r2SCAN on r2SCAN+rVV10 geometries gives reacted Hf(OiPr)4 (split into C9H21HfO3 (on O) and C3H7O (on Si)) on amorphous SiO2 with 4.1 Si-CH3 groups/nm² (adsorbate coverage of 0.34 per nm²) (remark: one small patch, and a learned potential made the glass; other products may be lower) a shift of the vacuum level by the adsorbate (relative to the adsorbate-free surface) of -0.29 eV.

r2SCAN on r2SCAN+rVV10 geometries gives the adsorbed product of the step O-H* + O-WCl4* → (O)2WCl3* + HCl (earlier: WCl5 binds at O-H and loses Cl as HCl) on (0001)-oriented α-Al2O3 with its surface hydroxylated to 15.3 bridging OH per nm² (adsorbate coverage of 0.73 per nm²) (remark: the product may have lower forms) a shift of the vacuum level by the adsorbate (relative to the adsorbate-free surface) of 1.65 eV.

r2SCAN on r2SCAN+rVV10 geometries gives reacted HCOOH (split into CHO2 (on Hf) and H (on O)) on non-crystalline HfO2 carrying 6.7 fluorine atoms per nm² of surface (adsorbate coverage of 0.84 per nm²) (remark: one small patch, and a learned potential made the glass; the surface is metastable, as it has a lower form; other products may be lower) a shift of the vacuum level by the adsorbate (relative to the adsorbate-free surface) of -0.17 eV.

r2SCAN on r2SCAN+rVV10 geometries gives the adsorbed product of the step O-H* + Ti(OEt)4 → O-Ti(OEt)3* + EtOH on hydroxylated (001) face of anatase-phase TiO2 bearing 4.7 terminal OH groups per square nanometer (adsorbate coverage of 0.78 per nm²) (remark: the real surface's full reconstruction is left out; the product may have lower forms) a shift of the vacuum level by the adsorbate (relative to the adsorbate-free surface) of -0.88 eV.

r2SCAN on r2SCAN+rVV10 geometries predicts that intact adsorbed O2 on clean In0.5Ga0.5As(110) surface (adsorbate coverage of 0.69 per nm²) (remark: the alloy is an ordered stand-in; a bond of the surface opens) has a shift of the vacuum level by the adsorbate (relative to the adsorbate-free surface) of 0.05 eV.

r2SCAN on r2SCAN+rVV10 geometries predicts that intact adsorbed BCl3 on AlN(10-10) with one OH on each surface Al atom and one H on each surface N atom (adsorbate coverage of 1.08 per nm²) (remark: the surface is metastable, as it has a lower form; a bond of the surface opens) has a shift of the vacuum level by the adsorbate (relative to the adsorbate-free surface) of 1.28 eV.

r2SCAN on r2SCAN+rVV10 geometries gives intact adsorbed iPrOH on clean (0001) surface of hexagonal La2O3 (adsorbate coverage of 0.83 per nm²) a shift of the vacuum level by the adsorbate (relative to the adsorbate-free surface) of -0.04 eV.

r2SCAN on r2SCAN+rVV10 geometries predicts that intact adsorbed CO on uncovered (100) face of Si0.5Ge0.5, reconstructed into asymmetric dimers with primitive (2×2) periodicity (adsorbate coverage of 0.82 per nm²) (remark: one random arrangement of the alloy) has a shift of the vacuum level by the adsorbate (relative to the adsorbate-free surface) of -0.06 eV.

r2SCAN on r2SCAN+rVV10 geometries gives reacted SiH4 (split into SiH3 (on O) and H (on Zn)) on adsorbate-free wurtzite-type ZnO(10-10) (adsorbate coverage of 0.75 per nm²) (remark: other products may be lower) a shift of the vacuum level by the adsorbate (relative to the adsorbate-free surface) of 0.00 eV.